Calculated properties

1. low-cristobalite SiO2(101) (single-silanol coverage: 4.9 nm⁻²), band of the O-H stretch of OH bonded to Si (one mode per cell) at the reacting site after the step O-HfCl3* + H → O-HfCl2* + HCl (earlier: HfCl4 binds at O-H and loses Cl as HCl), computational cell 1.6 nm² in area: PBEsol (remark: not checked against measurements; the product may have lower forms) integrated IR absorption intensity per cell, polarised along the surface normal 49 km/mol
2. adsorbate-free α-Al2O3(0001), band of the Al-O stretch of O bonded to three Al and Hf (mixed with the motion of the slab's own bonds; antisymmetric Al-O stretch of O bonded to two Al and Hf; one mode per cell) at the reacting site before the step HfCl3* → HfCl2* + Cl* (earlier: HfCl4 dissociates at its bond to Cl), computational cell 1.4 nm² in area: PBEsol (remark: not checked against measurements; other bonds also changed, which the equation doesn't show; less sure, as it couples to atoms that were held) integrated IR absorption intensity per cell, polarised along the surface normal 21 km/mol
3. 2×1-reconstructed (100) face of silicon with one hydrogen atom chemisorbed on every dimer atom, band of the antisymmetric deformation of CH3 bonded to C (12 modes per cell) at the reacting site after the step Si-H* + Mo(NtBu)2(NMe2)2 → Si-Mo(NtBu)2(NMe2)* + HNMe2, computational cell 1.2 nm² in area: PBEsol (remark: not checked against measurements; the product may have lower forms) integrated IR absorption intensity per cell, polarised along the surface normal 12 km/mol
4. GaAs(100)-(2×2), ending in As dimers with one H each, band of the bend of AsH bonded to As and two Ga (the lower in wavenumber of 2 such; 4 modes per cell), computational cell 1.3 nm² in area: r2SCAN+rVV10 (remark: not checked against measurements) integrated IR absorption intensity per cell, polarised along the surface normal 0.0 km/mol
5. bare Mo(110) surface, band of the antisymmetric deformation of CH3 bonded to three Mo (the higher in wavenumber of 2 such; one mode per cell) at the reacting site after the step AlMe2(OiPr) → AlMe(OiPr)* + Me*, computational cell 1.1 nm² in area: r2SCAN+rVV10 (remark: not checked against measurements; the product may have lower forms) integrated IR absorption intensity per cell, polarised along the surface normal 0.0 km/mol
6. amorphous HfO2 with 6.7 OH/nm², band of the Hf-O stretch of OH bonded to two Hf (one mode per cell) at the reacting site before the step O-H* + O-HfCl3* → (O)2HfCl2* + HCl (earlier: HfCl4 binds at O-H and loses Cl as HCl), computational cell 1.2 nm² in area: PBEsol (remark: not checked against measurements; one small patch, and a learned potential made the glass; less sure, as it couples to atoms that were held) integrated IR absorption intensity per cell, polarised along the surface normal 3.8 km/mol
7. clean Si0.25Ge0.75(001)-2×1, band of the bend of SiH bonded to two Ge and Si (2 modes per cell) at the reacting site after the step PH3(g) → PH2* + H* (at the two atoms of one dimer (bare Si and bare Si)), 2.5 nm² cell: r2SCAN+rVV10 (remark: not checked against measurements; the product may have lower forms) integrated IR absorption intensity per cell, polarised along the surface normal 0.2 km/mol
8. AlN(10-10) surface with each top-layer Al capped by one NH2 and each top-layer N by one H, band of the N-H stretch of hydrogen-bonded NH bonded to Al and Hf (one mode per cell) at the reacting site after the step N-H* + HfCl4 → N-HfCl3* + HCl, computational cell 0.9 nm² in area: HSE06-D3(BJ) (remark: not checked against measurements; this method's intensities are noisy here, and weak ones by twofold or more; the product may have lower forms) integrated IR absorption intensity per cell, polarised along the surface normal 10 km/mol